Calculated properties

[DFT (r2SCAN)] beta-NbON(11-1) surface: surface energy = 1.31 J/m2
[r2SCAN+rVV10] Sr3Pd2(02-21) surface [R-3]: surface energy = 0.71 J/m2
[DFT (r2SCAN)] In11Se16(210) surface [P-4m2] (remark: perhaps lowered by a distortion): surface energy = 0.31 J/m2
[DFT (r2SCAN)] MoBe(130) surface [Cmcm]: surface energy = 3.47 J/m2
[r2SCAN+rVV10] InSiTe3 [R-3], (10-17) surface: surface energy = 0.26 J/m2
[DFT (r2SCAN)] Ti4CO(100) surface [I-4m2]: surface energy = 1.91 J/m2
[r2SCAN+rVV10] BrF5(110) surface [Cmc2_1]: surface energy = 0.08 J/m2
[DFT (r2SCAN)] CaMgF4(210) surface [P2_1/c]: surface energy = 0.60 J/m2
[r2SCAN+rVV10] Rb4P2Se9 [C2/c], (10-2) surface: surface energy = 0.29 J/m2
[r2SCAN+rVV10] B20 CoSi [P213], (201) surface, no spin: surface energy = 2.56 J/m2
[DFT (r2SCAN)] Hf4GaC2(023) surface [Cmcm]: surface energy = 2.15 J/m2
[DFT (r2SCAN)] TiMoB2(113) surface [Amm2]: surface energy = 3.53 J/m2
[DFT (r2SCAN)] Mn2CoSn3(010) surface [Cmmm]: surface energy = 0.99 J/m2
[DFT (r2SCAN)] GaTa4Te4Se4(100) surface [F-43m]: surface energy = 0.26 J/m2
[DFT (r2SCAN)] PtZn3 [I4/mmm], (112) surface: surface energy = 1.17 J/m2
[DFT (r2SCAN)] Y12Ni6Pb(310) surface [Im-3]: surface energy = 1.21 J/m2
[DFT (r2SCAN)] Ca2PdGa7(103) surface [P-4m2]: surface energy = 0.88 J/m2
[r2SCAN+rVV10] BaZrO3(101) surface [Imma]: surface energy = 1.36 J/m2
[r2SCAN+rVV10] Ag2BeSnS4(103) surface [I-42m]: surface energy = 0.66 J/m2
[DFT (r2SCAN)] Er2Rh12Ge7(20-21) surface [P-6]: surface energy = 1.75 J/m2
[DFT (r2SCAN)] SrAg2In5(103) surface [Immm]: surface energy = 0.48 J/m2
[DFT (r2SCAN)] TiNb4In [Cmmm], (010) surface: surface energy = 1.74 J/m2
[DFT (r2SCAN)] Sc4TiNi5(110) surface [P4/mmm], nonmagnetic calculation: surface energy = 1.47 J/m2
[DFT (r2SCAN)] VCr8(210) surface [I4/mmm]: surface energy = 2.78 J/m2